Calculations on the reaction O-H* + AlH3(NMe3) → O-AlH2(NMe3)* + H2 (AlH3(NMe3) = trihydrido(trimethylamine)aluminium) on methylated amorphous SiO2 (a model of SiOCH), with 2.8 Si-CH3 and 1.4 OH per nm² (1.45 nm² cell) with r2SCAN+rVV10 (remark: one patch of a glass that a learned potential made; the slab may have a lower form) yield a length of the new Al-O bond in the product of 1.74 Å. Calculations on F on O's site in amorphous Ga2O3 (at an O site originally bonded to Ga at 1.82 Å, Ga at 1.84 Å, Ga at 1.89 Å, Fermi level at the conduction band minimum, against ½F2 and ½O2) with HISS (remark: a learned potential made the glass; not checked against measurements; one site in one model; the ion has left its site, so it's more like an interstitial near a neutral vacancy) yield a formation energy (charge -1) of 0.52 eV. With harmonic transition-state theory on rev-vdW-DF2, we obtain for the reaction Ru(CH3)Cp(CO)2* → RuCp(CO)2* + CH3* on Ru(0001) (remark: this method missed its lab check on barriers; it probably has a faster way to split) a log10 of the forward rate constant in s⁻¹ (200 °C) of 9.2, a log10 of the forward rate constant in s⁻¹ (300 °C) of 9.9, a log10 of the forward rate constant in s⁻¹ (400 °C) of 10.4, a log10 of the backward rate constant in s⁻¹ (300 °C, per site at unit coverages) of -1.7 and a log10 of the reaction probability per collision from the gas (300 °C) of 0.0. Calculations on the reaction Sc(Me-amd)Cp2(g) + 2 [AlI3]2(g) + 5 H2(g) → Al3Sc(s) + AlCp(g) + CpH(g) + CH3NCCH2(g) + HCN(g) + 12 HI(g) (Me-amd: N,N'-dimethylacetamidinate) with rev-vdW-DF2 (remark: this method missed its lab check, putting depositions too far uphill) yield an electronic reaction energy of 19.56 eV, a reaction free energy with each gas at 1 bar (200 °C) of 12.91 eV, a reaction free energy with each gas at 1 bar (300 °C) of 11.72 eV and a reaction free energy with each gas at 1 bar (400 °C) of 10.53 eV. With r2SCAN ΔSCF on r2SCAN+rVV10 geometries, we obtain for a Ru atom (in C7H10Ru; bonded to H and 5 C, and to 2 Si of the surface) of the adsorbed product of the step Si-H* + Ru(EtCp)(dmpd) → Si-Ru(EtCp)* + Hdmpd (dmpd = 2,4-dimethylpentadienyl) on Si(100)-(2×1), with one H on each dimer atom (coverage 0.85 per nm²) (remark: its lab check passed, but had no case like this; its calibration, in a metal, may not carry over; the product may have lower forms; less sure, as electrons probably drifted into a level that the hole pulls down; less sure for a transition metal in a compound) a core-level Ru 3d5/2 binding energy (from the vacuum level of the adsorbate-free surface, calibrated to one measured line) of 284.70 eV. Calculations on the gas-phase reaction Mo(NMe2)4 + NH3 → Mo(NH2)(NMe2)3 + HNMe2 with ωB97M-V//PBE0-D3(BJ) (remark: not checked against measurements; the barrier from the reactants' complex may be much higher) yield an activation enthalpy at 298 K (one step, from separated reactants) of 51.8 kJ/mol, a Gibbs energy of activation at 298 K and 1 bar (one step, from separated reactants) of 100 kJ/mol, a Gibbs energy of activation at 500 K and 1 bar (one step, from separated reactants) of 132 kJ/mol and a Gibbs energy of activation at 700 K and 1 bar (one step, from separated reactants) of 163 kJ/mol. Calculations on an ordered monolayer of the thiol C2H6S (R-SH → RS* + ½ H2, R = ethyl) on (110) face of bare molybdenum (4.09 molecules per square nanometre, with 2 in the computational cell) with rev-vdW-DF2 (remark: this kind of calculation missed its lab check) yield a monolayer thickness (from the uncoated surface's top atom to the molecules', not counting H) of 3.9 Å. Calculations on HI* + * → H* + I* on Co(0001), with * a surface site with RPBE//rev-vdW-DF2 (remark: no saddle was found on the path; the top lies below the separated reactants or products) yield an energy of the proposed path's top above the adsorbed reactant of -0.04 eV and an energy of the proposed path's top relative to the gas-phase reactant of 0.01 eV. Calculations on a neutral Y atom interacting with a neutral Tc atom in vacuum (lowest-lying state found, central collision (b = 0), energy in the centre-of-mass frame) with scalar-relativistic LDA (remark: not checked against measurements) yield a distance of closest approach (at 1 eV) of 1.637 Å, a distance of closest approach (at 3 eV) of 1.590 Å, a distance of closest approach (at 10 eV) of 1.487 Å, a distance of closest approach (at 30 eV) of 1.333 Å, a distance of closest approach (at 100 eV) of 1.114 Å and a distance of closest approach (at 300 eV) of 0.900 Å. With DFT-HSE06, we obtain for niobium on the aluminum site in alpha-alumina in R-3c, rhombohedral (q = +2) a distance from Nb to O (the 3 nearest O) of 1.88 Å, a stretching force constant between Nb and O (the 3 nearest O) of 18.5 eV/Å², a distance from Nb to O (the 4th to 6th nearest O) of 2.04 Å and a stretching force constant between Nb and O (the 4th to 6th nearest O) of 5.8 eV/Å². With DFT-HSE06, we obtain for the complex formed by nitrogen on the oxygen site and nitrogen on the oxygen site in IGZO in P2/m, monoclinic (cation-ordered phase, lowest-total-energy configuration at each defect charge) (remark: the supercell may bias an open shell's anisotropy; its two charges lie on unlike sites or axes; a charge isn't stable at this strain; not checked against measurements) a transition level above the valence band top at a hydrostatic volume change of +1.5% (+1/-1) of 2.193 eV and a transition level above the valence band top at +2% biaxial strain in the (001) plane (+1/-1) of 2.025 eV. With r2SCAN on r2SCAN+rVV10 geometries, we obtain for the reaction Si-CH3 + HCl → Si-Cl + CH4 of one molecule with one Si-CH3 bond in low-k organosilicate glass (SiCOH) with a 1:1 CH3:Si ratio (Si22C22O33H66 supercell) (one site picked for a low-lying TS, d(Si–C) = 1.85 Å, attacked Si bound to 2 O + 2 C, leaving C to 3 H + 1 Si, ∠Si–C–X = 111°, 111°, 113°) (remark: the same calculation in r2SCAN+rVV10 missed its lab check on reaction energies; the glass is a bond-switching model) a reaction energy (from the free gas and the empty glass, with the by-product removed to the gas, negative if favourable) of -1.17 eV.